DFT results

Q³ α-cristobalite SiO2(101) surface (4.9 SiOH nm⁻²), band of the O-H stretch of weakly hydrogen-bonded OH bonded to Si (the higher in wavenumber of 2 such; 2 modes per cell) at the reacting site before the step O-SiMe3* + SiCl4 → O-SiCl3* + SiMe3Cl (earlier: SiMe3(NMe2) binds at O-H and loses NMe2 as HNMe2), 1.6 nm² per periodic cell by r2SCAN+rVV10 (remark: such values missed their lab check in r2SCAN+rVV10) → harmonic wavenumber (intensity-weighted mean) 3751 cm-1, harmonic wavenumber with D in place of H 2732 cm-1